Calculated properties

When tetragonal Ti$_2$TaZn (space group P4/mmm, tetragonal) is calculated with BEEF-vdW (remark: doubtful: it includes the strain energy of another functional's geometry), the E$_f$ is -0.05 eV atom⁻¹. We ran DFT-PBEsol on a germanium substitutional on indium in tetragonal InSn$_3$ (space group I4/mmm, tetragonal) (sublattice concentration 1/8) and found that its substitution energy E$_{sub}$ is 0.34 eV. We ran DFT-r2SCAN on trigonal ZrTaNb$_4$N$_6$ (space group P3m1, trigonal) and found that its DOS within ~0.4 eV of E$_F$ is 0.235 states/eV per atom. We ran r²SCAN+D3(BJ) on HfZrTi2S4Se4 (space group C2/m) and found that its bulk modulus K is 37 GPa. We ran HISS on orthorhombic plutonium triiodide (PuI$_3$) (space group Cmcm, orthorhombic) (remark: doubtful) and found that its computed band gap is 2.69 eV. When the (100) face of tetragonal WRh$_8$ (space group I4/mmm, tetragonal) (8.1 Å slab) is calculated with DFT (LDA) (remark: doubtful: it includes the strain energy of another functional's geometry), the surface energy σ is 3.08 J/m². When a thin film exposing the (100) face of LaPtAuAl$_2$ (around 9 Å in thickness, indices relative to the ordered structure's axes) is calculated with WC, the vacuum work function is 3.95 eV. When Cs2K2CdP2 (space group R-3m) is calculated with SevenNet-l3i5 (machine-learned potential), the G$_{VRH}$ is 5.65 GPa, the Young's modulus (Voigt–Reuss–Hill average) is 14.87 GPa, the second-order elastic constant C$_{11}$ is 21.33 GPa, the second-order elastic constant C$_{12}$ is 9.38 GPa, the second-order elastic constant C$_{13}$ is 9.93 GPa and the second-order elastic constant C$_{33}$ is 20.28 GPa. When rhombohedral Sc$_2$Au$_4$ZnGa (space group R-3m, rhombohedral) is calculated with BEEF-vdW (remark: doubtful: it includes the strain energy of another functional's geometry), the E$_f$ is -0.56 eV atom⁻¹. When Mn2CoPd3Ni9 (space group Cm) is calculated with PET-OMat-S (machine-learned potential), the bulk modulus K is 172 GPa. When the (110) face of tetragonal Ti$_2$Pd$_2$GaSb (space group I-42d, tetragonal) (4.3 Å slab) is calculated with DFT (LDA), the vacuum work function is 4.18 eV. We ran DFT (LDA) on the (100) surface of Pb2SeTe (space group I41/amd) (6.3 Å film) (remark: doubtful: it includes the strain energy of another functional's geometry) and found that its surface energy σ is 0.26 J/m². We ran DFT-HSE06 on the (100) surface of Ga3P2As (space group C2/m) (11.8 Å film) and found that its ionisation energy is 5.00 eV. We ran DFT-r2SCAN on an aluminum substitutional on gallium in trigonal AgZnGa (space group P3m1, trigonal) (sublattice concentration 1/9) and found that its length of lattice vector a is 2.931 Å, its lattice constant c is 6.534 Å, its average nearest-neighbor distance at the 12-coordinate dopant site is 2.835 Å and its relative variation of the volume per atom is -0.432 %. We ran rVV10 on a 2D form of monoclinic Zr$_2$Pt$_3$Se$_{10}$ (space group C2/m, monoclinic) (1-layer) and found that its E$_f$ is -0.60 eV atom⁻¹. We ran DFT-r2SCAN on the (101) face of tetragonal MgZr$_5$Zn$_4$ (space group P4/mmm, tetragonal) (13.0 Å slab) and found that its computed band gap is 0.00 eV. When VCo3Ni4 (space group I4/mmm) is calculated with BEEF-vdW (remark: doubtful: it includes the strain energy of another functional's geometry), the E$_f$ is -0.06 eV atom⁻¹. We ran r²SCAN+D3(BJ) on the (001) face of alpha-silver metavanadate (10.6 Å slab) and found that its ionisation energy is 7.09 eV. We ran DFT-r2SCAN on an oxygen substitutional on nitrogen (site 2 of 2) in trigonal Nb$_6$CN$_2$ (space group P312, trigonal) (sublattice concentration 1/6) and found that its DOS within ~0.4 eV of E$_F$ is 0.342 states/eV per atom. We ran DFT-PBEsol on tetragonal Fe$_3$Ni$_4$Ga (space group I4/mmm, tetragonal) and found that its DOS within ~0.2 eV of E$_F$ is 0.712 states/eV per atom, its spin polarization near the Fermi level is -40.20 %, its G$_{VRH}$ is 88.94 GPa, its Young's modulus (Voigt–Reuss–Hill average) is 232.6 GPa, its second-order elastic constant C$_{11}$ is 260.0 GPa and its second-order elastic constant C$_{12}$ is 171.1 GPa. We ran HISS on the (100) surface of CoPdNi2 (space group I-4m2) (5.4 Å film) (remark: doubtful: the run may have ended in a false, metastable or unconverged electronic or spin state) and found that its vacuum work function is 4.17 eV. When monoclinic ZrTi$_3$Se$_{12}$ (space group Cm, monoclinic) is calculated with HSE06+D3, the D$_{calc}$ is 5.507 g/cm3, the mean nearest-neighbor separation is 2.455 Å, the length of lattice vector a is 10.61 Å, the b-axis length is 7.178 Å, the lattice constant c is 10.22 Å and the ∠(a, c) of the conventional cell is 113.6 deg. We ran SCAN+rVV10 on a neutral In-on-Sb antisite (site 1 of 6) in In3Ga4AsSb6 (space group Cm) (42-atom cell, from the pure elements) (remark: doubtful: it includes the strain energy of another functional's geometry) and found that its defect formation energy is 1.12 eV. We ran DFT-HSE06 on a thin film exposing the (001) face of LaZn$_2$In (around 8 Å in thickness, indices relative to the ordered structure's axes) and found that its computed band gap is 0.00 eV. When Nb3Mo2Ru (space group Cmmm) is calculated with r²SCAN+SOC, the DOS within ~0.4 eV of E$_F$ is 0.539 states/eV per atom. We ran DFT-PBEsol on the (0001) surface of Fe2Ga3 (space group P-3m1) (19.5 Å film) and found that its DOS within ~0.2 eV of E$_F$ is 0.699 states/eV per atom, its spin polarization near the Fermi level is -52.29 % and its highest spin magnetic moment among all atomic sites is 2.077 Bohr magnetons. We ran DFT-PBEsol on Sc3IrRhCu (space group C2/m) and found that its E$_f$ is -0.77 eV atom⁻¹. We ran DFT (LDA) on a zirconium substitutional on tantalum (site 1 of 2) in 6R-tantalum diselenide (sublattice concentration 1/8) and found that its substitution energy E$_{sub}$ is -1.33 eV. We ran DFT-HSE06 on Mg4MnSTe4 (space group I-4) and found that its computed band gap is 2.91 eV. We ran MS-B86bl on monoclinic Pb$_4$Cd$_3$Te$_3$Se$_4$ (space group Cm, monoclinic) (remark: doubtful: the gap is so narrow that the bands may be inverted) and found that its orientationally averaged effective hole mass (harmonic average) is 0.202 m_0. We ran PET-OMAD-S (machine-learned potential) on orthorhombic YPt$_5$AlGa (space group Fmm2, orthorhombic) and found that its volume per atom is 15.6 Å³/atom. When a magnesium substitutional on aluminum (site 1 of 2) in monoclinic Ga$_3$Al$_2$N$_4$P (space group Cm, monoclinic) (sublattice concentration 1/6) is calculated with DFT-r2SCAN, the substitution energy E$_{sub}$ is 0.98 eV.